Calculated properties

compound & space group & method & result \\
\hline
C₂GeTi₄Zn & P-6m2 & DFT (PBE) & DOS within ~0.2 eV of E_F 0.486 states/eV per atom \\
CaAl2TiO6 & P4/mmm & DFT (r2SCAN) & calculated band gap 0.6 eV \\